Calculated properties

With r2SCAN+rVV10, we obtain for the reaction Y-O + H2 → Y-H + H-O of one molecule with one Y-O bond in amorphous Y2O3 (at one 2.49 Å bond picked as typical, with the attacked Y bonded to 5 O, and the leaving O to 4 Y at angles of 102°, 114° and 115° to the bond, before the molecule comes) (remark: a learned potential made the glass) a Bader charge on the attacked Y atom of 2.18 e and a net Bader charge on the departing O of -1.48 e.